First-principles data

Calculations on an O atom (bonded to 4 In at 2.12 to 2.30 Å) in glassy InGaZnO₄ (pristine, quenched model 8) with LAK on r²SCAN geometries (remark: such values missed their lab check; a learned potential made the glass) yield a C_Q(¹⁷O) of -1.16 MHz.
Calculations on the reaction O-H* + PCl3 → O-PCl2* + HCl on SiOCH, modeled as methylated amorphous SiO₂ with 2.8 Si-CH₃ and 1.4 OH per nm² (surface cell area 1.45 nm², p = 10 Pa) with transition-state theory on rev-vdW-DF2//r²SCAN+rVV10 (remark: this method missed its lab check on sticking probabilities; one patch of a glass that a learned potential made; the slab may have a lower form) yield an Arrhenius Ea of the reaction from the adsorbed state at 250 °C of 1.30 eV, a log10(k/s⁻¹) from the adsorbed state at 250 °C of -0.9, a log10(k_rev/s⁻¹) at 250 °C of -2.2 and a log10 of the reactive sticking probability at 250 °C of -13.5.
With r²SCAN+rVV10 on rev-vdW-DF2 geometries, we obtain for an ordered monolayer of the alkene C10H20 (Si-H* + R-CH=CH2 → Si-CH2CH2R*, R = octyl) on H-capped Si(111) (every first-layer Si bearing a single H) (2-molecule cell, 3.13 molecules/nm²) (remark: this kind of calculation missed its lab check; such changes were mostly too negative) a coating-induced work function change Δφ from the vacuum level shift under flat-band conditions of -0.68 eV.